elemental silicon, Cd_Si center, total magnetic moment 1 μB for q = -1 and 0 μB for q = -2
functional: r²SCAN
remark: such energies were too low in their lab check
vertical emission energy if radiative (electron capture at charge -1): 0.07 eV
vertical photoionization energy (electron release from charge -2): 0.20 eV
vertical emission energy if radiative (hole capture at charge -2): 0.57 eV
vertical photoionization energy (hole release from charge -1): 0.70 eV

aluminium nitride, C_N-Va_Al complex, total magnetic moment 0 μB for q = -2 and 1 μB for q = -3, metastable configuration at q = -2
functional: DD-r2SCAN
remark: a lower electronic state was found; the pair isn't bound at some charges; such values missed their lab check
vertical emission energy if radiative (electron capture at charge -2): 2.49 eV
vertical photoionization energy (electron release from charge -3): 3.85 eV
vertical emission energy if radiative (hole capture at charge -3): 2.80 eV
vertical photoionization energy (hole release from charge -2): 4.16 eV

gallium monoarsenide, Taᵢ center, total magnetic moment 3 μB for q = +2 and 2 μB for q = +1
functional: HSE06
remark: such energies were too low in their lab check
vertical emission energy if radiative (electron capture at charge +2): 0.27 eV
vertical photoionization energy (electron release from charge +1): 0.66 eV
vertical emission energy if radiative (hole capture at charge +1): 0.68 eV
vertical photoionization energy (hole release from charge +2): 1.07 eV

o-hafnium(IV) oxide (Pca2₁, #29), C_O center, O site type: 4 × Hf at mean 2.18 Å, spin polarization 0 μB at q = +4 and 1 μB at q = +3, metastable minimum used for q = +3
functional: DD-r2SCAN
remark: it has rearranged away from the named sites; such values missed their lab check
vertical emission energy if radiative (electron capture at charge +4): 0.72 eV
vertical photoionization energy (electron release from charge +3): 3.50 eV
vertical emission energy if radiative (hole capture at charge +3): 3.38 eV
vertical photoionization energy (hole release from charge +4): 6.16 eV

bixbyite diindium trioxide (Ia3̄, #206), C_O center, total magnetic moment 0 μB for q = +6 and 1 μB for q = +5
functional: r²SCAN
remark: it has rearranged away from the named sites; one charge is never the lowest (negative U); an unsure charge correction; the host also self-traps holes; such energies were too low in their lab check
vertical emission energy if radiative (hole capture at charge +5): 0.12 eV

fluorite calcium difluoride, Va_Ca center, total magnetic moment 0 μB for q = 0 and 1 μB for q = -1
functional: HISS
remark: a lower electronic state was found; such values missed their lab check
vertical emission energy if radiative (electron capture at charge 0): 2.23 eV
vertical photoionization energy (hole release from charge 0): 8.37 eV

indium gallium zinc oxide (P2/m, #10), N_O-Va_Zn complex, with an ordered cation distribution, O site with local environment 2 Ga + 2 Zn, mean neighbour distance 2.03 Å, net spin moment 0 μB when the charge is -1 and 1 μB when it is -2, in a metastable geometry when it is -1
functional: HISS
remark: one charge is never the lowest (negative U); a lower electronic state was found; such values missed their lab check
vertical emission energy if radiative (electron capture at charge -1): 1.96 eV
vertical photoionization energy (electron release from charge -2): 3.90 eV
vertical emission energy if radiative (hole capture at charge -2): 0.14 eV
vertical photoionization energy (hole release from charge -1): 2.08 eV

β-gallium sesquioxide (C2/m, #12), Se_O center, O site in a shell of 3 Ga, mean radius 1.91 Å, charge states +1 and 0 with net moments of 1 μB and 0 μB respectively
functional: DD-r2SCAN
remark: one charge is never the lowest (negative U); the host also self-traps holes; such values missed their lab check
vertical emission energy if radiative (hole capture at charge 0): 1.09 eV
vertical photoionization energy (hole release from charge +1): 3.20 eV

quartz (silicon(IV) oxide) (P3₂21, #154), Al_Si-Sn_Si complex, total magnetic moment 2 μB for q = +1 and 1 μB for q = 0, metastable configuration at q = 0
functional: DD-r2SCAN
remark: such values missed their lab check
vertical emission energy if radiative (electron capture at charge +1): 6.89 eV
vertical photoionization energy (electron release from charge 0): 10.21 eV
vertical emission energy if radiative (hole capture at charge 0): 0.37 eV
vertical photoionization energy (hole release from charge +1): 3.69 eV

HfSiO4 (I41/amd), N on O's site, net spin 0 μB at charge +5 and 1 μB at charge +4, in a metastable form at charge +4
functional: HSE06
remark: it has rearranged away from the named sites; the same atoms are lower as another defect; a lower electronic state was found; an unsure charge correction; such energies were too low in their lab check
vertical emission energy if radiative (electron capture at charge +5): 4.65 eV
vertical photoionization energy (hole release from charge +5): 2.59 eV

ordered Hf₀.₅Zr₀.₅O₂ (Pc, #7), Nᵢ center, total magnetic moment 0 μB for q = +5 and 1 μB for q = +4, metastable configuration at q = +5
functional: r²SCAN
remark: one charge is never the lowest (negative U); an unsure charge correction; one charge would lose its carrier to a band; a lower structure may be missing; such energies were too low in their lab check
vertical emission energy if radiative (electron capture at charge +5): 3.42 eV

α-quartz germanium(IV) oxide (P3₁21, #152), B_Ge center, total magnetic moment 2 μB for q = +1 and 1 μB for q = 0, metastable configuration at q = +1
functional: DD-r2SCAN
remark: the same atoms are lower as another defect; such values missed their lab check
vertical emission energy if radiative (electron capture at charge +1): 4.56 eV
vertical photoionization energy (electron release from charge 0): 7.66 eV
vertical emission energy if radiative (hole capture at charge 0): 0.16 eV
vertical photoionization energy (hole release from charge +1): 3.26 eV

diamond-cubic Ge (Fd-3m), B on Ge's site next to S on Ge's site, net spin 0 μB at charge +1 and 1 μB at charge 0
functional: DD-r2SCAN
remark: such values missed their lab check
vertical emission energy if radiative (electron capture at charge +1): 0.32 eV
vertical photoionization energy (electron release from charge 0): 0.66 eV
vertical photoionization energy (hole release from charge +1): 0.38 eV

anatase TiO2 (I41/amd), Co on Ti's site, net spin 3 μB at charge +2 and 2 μB at charge +1, in a metastable form at charge +1
functional: r²SCAN
remark: the same atoms are lower as another defect; the spin is unsure; such energies were too low in their lab check
vertical emission energy if radiative (electron capture at charge +2): 1.45 eV

alpha-aluminum(III) oxide, Mg_Al-Va_O complex, total magnetic moment 1 μB for q = 0 and 0 μB for q = -1
functional: r²SCAN
remark: such energies were too low in their lab check
vertical emission energy if radiative (electron capture at charge 0): 1.68 eV
vertical photoionization energy (electron release from charge -1): 4.82 eV
vertical emission energy if radiative (hole capture at charge -1): 2.33 eV
vertical photoionization energy (hole release from charge 0): 5.47 eV

β-trisilicon tetranitride (P6₃/m, #176), Hf_Si-Va_N complex, N site type: 3 × Si at mean 1.73 Å, spin polarization 0 μB at q = -1 and 1 μB at q = -2, metastable minimum used for q = -2
functional: DD-r2SCAN
remark: such values missed their lab check
vertical emission energy if radiative (electron capture at charge -1): 0.69 eV
vertical photoionization energy (electron release from charge -2): 2.06 eV
vertical emission energy if radiative (hole capture at charge -2): 4.89 eV
vertical photoionization energy (hole release from charge -1): 6.26 eV

monoclinic zirconium(IV) oxide (P2₁/c, #14), Ag_Zr center, total magnetic moment 1 μB for q = 0 and 0 μB for q = -1
functional: HISS
remark: one charge is never the lowest (negative U); the same atoms are lower as another defect; the host also self-traps holes; such values missed their lab check
vertical emission energy if radiative (hole capture at charge -1): 0.16 eV
vertical photoionization energy (hole release from charge 0): 3.21 eV

gallium mononitride, Ca_Ga-Va_Ga complex, total magnetic moment 1 μB for q = +1 and 0 μB for q = 0
functional: HISS
remark: the same atoms are lower as another defect; such values missed their lab check
vertical emission energy if radiative (electron capture at charge +1): 1.90 eV
vertical photoionization energy (electron release from charge 0): 3.43 eV
vertical emission energy if radiative (hole capture at charge 0): 0.63 eV
vertical photoionization energy (hole release from charge +1): 2.16 eV

zircon (ZrSiO₄), Va_Si center, total magnetic moment 1 μB for q = -1 and 0 μB for q = -2, metastable configuration at q = -1
functional: HISS
remark: one charge is never the lowest (negative U); such values missed their lab check
vertical emission energy if radiative (electron capture at charge -1): 1.93 eV
vertical photoionization energy (electron release from charge -2): 5.77 eV
vertical emission energy if radiative (hole capture at charge -2): 1.65 eV
vertical photoionization energy (hole release from charge -1): 5.48 eV

3C-SiC (F-43m), B on Si's site, net spin 1 μB at charge 0 and 0 μB at charge -1
functional: HSE06
remark: such energies were too low in their lab check
vertical emission energy if radiative (electron capture at charge 0): 0.64 eV
vertical photoionization energy (hole release from charge 0): 1.59 eV

cadmium(II) telluride, Cu_Cd center, total magnetic moment 1 μB for q = 0 and 0 μB for q = -1
functional: HISS
remark: such values missed their lab check
vertical emission energy if radiative (electron capture at charge 0): 1.48 eV
vertical photoionization energy (hole release from charge 0): 0.36 eV

rutile tin(IV) oxide, Mo_Sn center, total magnetic moment 1 μB for q = +1 and 2 μB for q = 0
functional: HISS
remark: such values missed their lab check
vertical emission energy if radiative (electron capture at charge +1): 0.15 eV
vertical photoionization energy (electron release from charge 0): 2.05 eV
vertical emission energy if radiative (hole capture at charge 0): 2.00 eV
vertical photoionization energy (hole release from charge +1): 3.90 eV

cubic boron monoarsenide, Va_As center, total magnetic moment 1 μB for q = 0 and 0 μB for q = -1
functional: HSE06
remark: the same atoms are lower as another defect; the spin is unsure; may be a broken-symmetry spin state; such energies were too low in their lab check
vertical emission energy if radiative (electron capture at charge 0): 0.66 eV
vertical photoionization energy (electron release from charge -1): 0.79 eV
vertical emission energy if radiative (hole capture at charge -1): 1.04 eV
vertical photoionization energy (hole release from charge 0): 1.16 eV

antiferrodistortive strontium titanium trioxide, Tc_Ti center, total magnetic moment 0 μB for q = +3 and 1 μB for q = +2
functional: HSE06
remark: depends on the cell's size; may include a distortion of the host itself; such energies were too low in their lab check
vertical emission energy if radiative (electron capture at charge +3): 1.28 eV
vertical photoionization energy (electron release from charge +2): 3.08 eV
vertical emission energy if radiative (hole capture at charge +2): 0.28 eV
vertical photoionization energy (hole release from charge +3): 2.07 eV

h-boron nitride, N_B center, total magnetic moment 1 μB for q = +1 and 0 μB for q = 0
functional: HSE06
remark: such energies were too low in their lab check
vertical emission energy if radiative (electron capture at charge +1): 2.68 eV
vertical photoionization energy (electron release from charge 0): 4.58 eV
vertical emission energy if radiative (hole capture at charge 0): 0.96 eV
vertical photoionization energy (hole release from charge +1): 2.86 eV

A-type lanthanum sesquioxide, vanadium replacing lanthanum, total magnetic moment 2 μB for q = 0 and 3 μB for q = -1
functional: r²SCAN
remark: the host also self-traps holes; such energies were too low in their lab check
vertical emission energy if radiative (hole capture at charge -1): 1.63 eV

cubic Y2O3 (Ia-3), Sb on Y's site, on the Y site with 6 O neighbours at a mean 2.28 Å, net spin 0 μB at charge -2 and 1 μB at charge -3
functional: HISS
remark: it has rearranged away from the named sites; one charge is never the lowest (negative U); the host also self-traps holes; such values missed their lab check
vertical emission energy if radiative (hole capture at charge -3): 4.03 eV

sinoite (disilicon dinitride oxide), Ni_Si center, total magnetic moment 3 μB for q = -1 and 2 μB for q = -2
functional: r²SCAN
remark: such energies were too low in their lab check
vertical emission energy if radiative (electron capture at charge -1): 1.78 eV
vertical photoionization energy (electron release from charge -2): 3.37 eV
vertical emission energy if radiative (hole capture at charge -2): 2.26 eV
vertical photoionization energy (hole release from charge -1): 3.85 eV

indium monophosphide, W_In center, total magnetic moment 2 μB for q = +1 and 1 μB for q = 0
functional: HISS
remark: such values missed their lab check
vertical emission energy if radiative (electron capture at charge +1): 0.24 eV
vertical photoionization energy (electron release from charge 0): 0.45 eV
vertical emission energy if radiative (hole capture at charge 0): 1.28 eV
vertical photoionization energy (hole release from charge +1): 1.49 eV

magnesium monoxide, C_O center, total magnetic moment 1 μB for q = +3 and 2 μB for q = +2, metastable configuration at q = +2
functional: DD-r2SCAN
remark: it has rearranged away from the named sites; one charge is never the lowest (negative U); such values missed their lab check
vertical emission energy if radiative (electron capture at charge +3): 1.80 eV
vertical photoionization energy (electron release from charge +2): 5.18 eV
vertical emission energy if radiative (hole capture at charge +2): 3.44 eV
vertical photoionization energy (hole release from charge +3): 6.82 eV

aluminium arsenide, Al_As center, total magnetic moment 2 μB for q = 0 and 1 μB for q = -1
functional: r²SCAN
remark: such energies were too low in their lab check
vertical emission energy if radiative (electron capture at charge 0): 0.59 eV
vertical photoionization energy (electron release from charge -1): 1.10 eV
vertical emission energy if radiative (hole capture at charge -1): 0.71 eV
vertical photoionization energy (hole release from charge 0): 1.22 eV